DFT results

GGA-PBEsol predicts that the NiCu4(110) surface (No. 87) (4.0 Å slab) has an E_surf of 2.08 J m-2.